First-principles data

r²SCAN run on GaSb in F4̄3m, No. 216, [111] tensile test under a steady hydrostatic tensile preload of 2 GPa, otherwise free to deform, stress and strain zeroed after preloading (remark: not checked against measurements) finished: ideal tensile strength (first peak of the true stress) = 7.56 GPa, engineering tensile strain at the peak stress = 13.8 %